Calculated properties

When sulfur substituted for silicon at the (114)[11̄0] symmetrical tilt grain boundary in C11b-structured WSi₂ (0.82 nm² per solute atom) is calculated with RPBE (remark: not checked against measurements), the segregation energy from a substitutional site in bulk WSi2 (negative if bound) (most stable site) is -1.37 eV.